{"formula": "Bi4As2Se3", "sg": "P-3m1", "xc": "MACE-MPA-0+D3(BJ) (machine-learned potential)", "lowest optical phonon at the zone centre (negative if imaginary) [cm⁻¹]": 23.94}